Calculated properties

When C7H8Se (P21) (at 2 GPa) is calculated with rVV10, the volume is 9 A^3/atom. When HgCu7 (Fm-3m) is calculated with DFT-PBEsol, the ν_H is 0.383, the longitudinal acoustic velocity (polycrystalline average) is 4.373 km/s, the transverse wave speed c_T in a polycrystalline solid is 1.907 km/s and the Debye temperature (elastic) is 275.8 K. We ran DFT-r2SCAN on K₂BaPtO₄ (I-4m2, tetragonal) ((001)-plane biaxial strain: +1%) and found that its volume is 18 A^3/atom. When BaIr₂BAs (I4mm, tetragonal) ([110], [001] shear strain component = +1.8%) is calculated with sX-LDA, the density of states within about 0.2 eV of the Fermi energy is 0.252 states/eV per atom. When CrCoPt₆ (P4mm, tetragonal) ((001)-plane biaxial strain: -1%) is calculated with HSEsol, the density of states within about 0.4 eV of the Fermi energy is 0.623 states/eV per atom and the largest atomic spin magnetic moment is 3.492 Bohr magnetons. We ran DFT-HSE06 on Zr₄N₂SbS (P-6m2, hexagonal) and found that its computed energy band gap is 0.0 eV. We ran PET-OMat-S (machine-learned potential) on Ru₄Pt₂NiAl₇ (C2/m, monoclinic) and found that its volume is 13 A^3/atom. We ran rSCAN on tungsten(IV) oxide (Fm-3m, cubic) and found that its density of states within about 0.2 eV of the Fermi energy is 1.554 states/eV per atom and its Fermi-surface average of v_F is 1.905 10⁵ m/s.